Computed values

the gas-phase dissociative electron attachment e⁻ + PtHMe3 → PtMe3 + H⁻; ωB97M-V//ωB97X-D3(BJ) (remark: not checked against measurements); thermodynamic threshold (T = 0 K) 1.56 eV
H interstitial in amorphous In-Ga-O (In:Ga = 2:1), average over sites, Fermi energy at the conduction band bottom, with respect to ½H2; HSE06 hybrid DFT (remark: a learned potential made the glass; not checked against measurements; some of its traps are shallow in r2SCAN, and may ionise in a larger cell); formation energy in charge state -1 1.03 eV
cyclo[CH2CH2CH2CHCHCH] adsorbed on Si-terminated C49-TiSi2(021) (axes a < c < b); rev-vdW-DF2 (remark: the surface itself rearranges); total net Bader charge summed over the adsorbate atoms -1.62 e; work function change upon adsorption at one adsorbate per 1.36 nm² -0.65 eV; highest harmonic wavenumber of the adsorbate 2973 cm⁻¹
Ruddlesden-Popper phase Sr4Ti3O10, (001) film clamped to the lattice of SrVO3, space group Cmce, the ideal Ruddlesden-Popper cell's axes a ≤ b; r²SCAN+rVV10 (remark: not checked against measurements); lattice parameter a 3.818 Å; cell length b 3.818 Å; length of lattice vector c 28.499 Å; Vf.u. 207.75 Å3; mean interoctahedral B–X–B bond angle 173.2 degrees
stack of amorphous Al2O3 on SnO(001), the stack's interface 2; r²SCAN+rVV10 (remark: one small model of the interface; the same calculation in HSE06 missed its lab check); valence band offset, E_VBM(SnO) − E_VBM(a-Al2O3) 2.68 eV; conduction band step going from SnO up to amorphous Al2O3 1.62 eV
Zr substituting for one Al atom at a depth of 4.4 Å in Al/Ir-terminated IrAl(110); rev-vdW-DF2 (remark: this method missed its lab check on pure metals); substitution energy of Zr for Al relative to bulk Zr and bulk Al 0.63 eV
a-InGaZnO (In:Ga:Zn = 2:1:1), O atom (bonded to 2 In and 1 Ga; 3.48 Å from the defect) at interstitial H (charge +1; as a hydroxyl; nearest metals Zn at 2.6 Å, In at 2.6 Å, In at 2.6 Å, Zn at 3.0 Å and Ga at 3.0 Å); LAK on r²SCAN geometries (remark: such values missed their lab check; a learned potential made the glass); ¹⁷O C_Q 4.66 MHz
interstitial H in a stack of orthorhombic Hf0.5Zr0.5O2 between TiN(111) electrodes, electrode side of interface 1, 2.6 Å from the interface, 6.3×10¹³ /cm²; HSE06 hybrid DFT (remark: one site in one model; run without spin); QTAIM atomic charge of H -0.42 e